When a neutral F vacancy (next to 1 Ga) in Ag2CrGaF8 (space group Cmmm) (24-atom cell) is calculated with PBEsol+DMFT, the largest screened d-shell local moment in the paramagnetic phase is 2.937 μ_B and the maximum equal-time d-shell moment is 3.008 μ_B.